First-principles data

| compound | space group | case | functional | result |
|---|---|---|---|---|
| Ta3Ir4Al2Sb3 | P4/mmm | - | r²SCAN+rVV10 | net magnetization 0.00 μB per atom |
| Sc6Ir2O | P2_1/c | (010)-oriented surface | r²SCAN | E_surf 1.29 J/m2 |
| BaB8C2N6 | Pnnm | - | HSE | calculated electronic band gap 2.44 eV |
| Mg5Ta4O15 | P1 | (011)-oriented surface | r²SCAN | E_surf 1.07 J/m2 |